Calculated properties

Oxygen on the nitrogen site in Hf5BN4 (I4/m) (1 in 12) was studied in HSE06 (remark: doubtful: it includes the strain energy of another functional's geometry), where its energy of substitution equals -1.14 eV.
Manganese on the niobium site in NbRh (P4/mmm) (1 in 16) was studied in HSE06, where its energy of substitution equals 1.93 eV.